Computed values

Task: estimate the r2SCAN meta-GGA result for KXeTeF7 (Cmcm).
Answer: density 3.33 g/cm³ and cohesive energy of the solid 3.04 eV/atom

Q: What does r2SCAN meta-GGA give for RbNbF<sub>6</sub> (rubidium hexafluoroniobate) (R-3)?
A: The density is 3.75 g/cm³, the formation energy with respect to competing phases is -53 meV per atom and the cohesive energy of the solid is 4.97 eV/atom.

Task: estimate the r2SCAN+rVV10 result for LiBa<sub>2</sub>(HF<sub>2</sub>)F<sub>4</sub> (Amm2).
Answer: density 5.24 g/cm³, formation energy with respect to competing phases 53 meV per atom and cohesive energy of the solid 4.89 eV/atom

Q: What does r2SCAN meta-GGA give for Ag3Ni2O4 (P63/mmc)?
A: The density is 8.03 g/cm³, the formation energy with respect to competing phases is 23 meV per atom, the cohesive energy of the solid is 3.95 eV/atom and the Fermi-level density of states is 0.43 per eV per atom.